Crystal  Space group  Case  Method  Displacement of Cd from the lattice site [Å]
3C-CSi  F-43m  cadmium-on-silicon substitution (CdSi), charge state +1, 3 unpaired electrons  r²SCAN  0.01
wurtzite OZn  -  cadmium-on-zinc substitution (CdZn), zero net charge  r²SCAN  0.00